Simulation summary

## Ga$_{2}$BPAs$_{2}$ (space group Imm2)
DFT-HSE06 results
first-shell B bond distance (max.): 2.126 Å

## LaAu$_{4}$Ga$_{3}$ (space group P4/mmm)
DFT-PBEsol results
remark: without LO-TO splitting
maximum zone-center phonon frequency (no LO-TO splitting): 229 cm-1